Computed values

trigonal MnRuRh2GaSi (No. 156) / r2SCAN / bulk modulus B 224 GPa
orthorhombic Ba2Sc12Pd10CuSb12S2 (No. 25) / r2SCAN / bulk modulus B 90 GPa
rhombohedral Tl2Cr3O12 (No. 148) / r2SCAN+U / bulk modulus B 21 GPa
orthorhombic Na2W2O7 (disodium ditungstate) (No. 64) / r2SCAN / bulk modulus B 52 GPa
trigonal Zr3As2N2 (No. 164) / PBEsol / bulk modulus B 164 GPa
monoclinic ZrTa2C3 (No. 12) / PBEsol / bulk modulus B 308 GPa
orthorhombic TcAl6 (No. 63) / r2SCAN / bulk modulus B 117 GPa
rhombohedral ordered MnCoNiSn0.5Ge0.5 (No. 166) / r2SCAN / bulk modulus B 157 GPa
trigonal V2WO8 (No. 164) / r2SCAN+U / bulk modulus B 44 GPa
orthorhombic Ag3Po2 (No. 51) / r2SCAN / bulk modulus B 45 GPa
tetragonal CsLaIr4Ge2Si2 (No. 123) / PBEsol / bulk modulus B 69 GPa
Nd3Sc2Ga3O12 garnet / r2SCAN / bulk modulus B 160 GPa
Bi4AuTe3 (R-3m) / r2SCAN+rVV10 / bulk modulus B 42 GPa
Mn7Al17O32 (P-43m) / r2SCAN / bulk modulus B 194 GPa
orthorhombic Ni4IrN (No. 65) / r2SCAN / bulk modulus B 226 GPa
Ni8Cu3In4Sn4 (Amm2) / r2SCAN / bulk modulus B 128 GPa
monoclinic ordered K0.5Na1.5Al2Te3 (No. 12) / r2SCAN / bulk modulus B 23 GPa
tetragonal KLiGeAs2 (No. 119) / r2SCAN / bulk modulus B 33 GPa
monoclinic TcSi23O48 (No. 5) / r2SCAN / bulk modulus B 35 GPa
monoclinic La2Gd4O9 (No. 12) / r2SCAN / bulk modulus B 136 GPa
monoclinic NbCl4 (niobium(IV) chloride) (No. 12) / r2SCAN+rVV10 / bulk modulus B 19 GPa
orthorhombic SrCaSi (No. 62) / PBEsol / bulk modulus B 37 GPa
BaPbAlTaO6 (F-43m) / r2SCAN / bulk modulus B 186 GPa
monoclinic Hf2TiO6 (No. 14) / r2SCAN / bulk modulus B 203 GPa
ZrPt5Al (C2/m) / r2SCAN / bulk modulus B 224 GPa
monoclinic Cu5Sn4 (No. 12) / r2SCAN / bulk modulus B 95 GPa
orthorhombic MgAl4As4Te (No. 36) / r2SCAN+rVV10 / bulk modulus B 67 GPa
orthorhombic MoB2O6 (No. 31) / r2SCAN+U+rVV10 / bulk modulus B 30 GPa
Ti4Fe3Cd2 (I4/mmm) / r2SCAN / bulk modulus B 89 GPa
orthorhombic CaTi4SiN3 (No. 51) / r2SCAN / bulk modulus B 104 GPa
triclinic Sr5GdYAl(BNO2)(BO3)5 (No. 1) / r2SCAN / bulk modulus B 89 GPa
monoclinic K2SnCl4 (potassium tetrachlorostannate(II)) (No. 9) / r2SCAN / bulk modulus B 14 GPa